r²SCAN run on Mn₃RhS₆ (manganese rhodium sulfide) [#148] finished: elastic constant (C11) = 114 GPa, elastic constant (C12) = 40.4 GPa, elastic constant (C13) = 43.1 GPa, elastic constant (C33) = 110 GPa, elastic constant (C44) = 30.1 GPa, elastic constant (C14) = 0.2 GPa
r²SCAN run on CaVNiP₂ (calcium vanadium nickel phosphide) [#119] finished: permittivity at 633 nm (ε1) = 7.6, permittivity at 633 nm (ε2) = 17
r²SCAN run on Sc₆GaAs₂ (scandium gallium arsenide) [#189] finished: wavelength (dip in reflectance) = 420 nm, reflectance (dip in reflectance) = 34 %
r²SCAN run on Ca₂Cu₃Si (calcium copper silicide) [#194] finished: volume = 17 Å³ per atom